Computed values

DFT (r2SCAN) gives the (11-23) surface of Mg9Si5 (P63/m) an adsorption energy of whole CH4 in r2SCAN of -0.07 eV.

r2SCAN+rVV10 gives hexagonal Ga3InSe4 (#186) a shear modulus of 18 GPa and a Young's modulus of 46 GPa.

DFT (r2SCAN) predicts that NaNdTiO4 (P-421m) has a bulk modulus of 117 GPa.

r2SCAN+rVV10 gives monoclinic GaLa4I5 (#12) a volume of 38.6 Å³ per atom.

r2SCAN for the defects, against the other code's G0W0 band edges predicts that orthorhombic strontium scandate (#63) has a p-type doping limit above G0W0's valence-band top of 1.17 eV and a n-type doping limit below G0W0's conduction-band bottom of -0.44 eV.

DFT (r2SCAN) gives the (001) surface of orthorhombic CoThY2 (#62) (remark: perhaps lowered by a distortion) a surface energy of 1.16 J/m².

r2SCAN+rVV10 predicts that rhombohedral BiDyTe3 (#160) has a bulk modulus of 30 GPa.

r2SCANh gives Cu8In7RhSe8S8 (C2) a net magnetic moment of 0.03 μB per atom.

r2SCAN+rVV10 predicts that the (3-1-21) surface of rhombohedral Ir3Se8 (#148) has a work function of 5.29 eV.

DFT (r2SCAN) gives rhombohedral Co2Fe2Ge (#166) a shear modulus of 103 GPa and a Young's modulus of 263 GPa.

DFT (r2SCAN) gives Li3GdAs2 (P-3m1) (remark: the magnetic order is undecided) a largest atomic moment of 7.03 μB, a magnetisation of 0.00 T and a lead of parallel spins over the best other order of -1 meV per magnetic atom.

hybrid DFT (HSE06) predicts that RbIn3O5 (Pnma) has a theoretical least direct gap of 3.01 eV.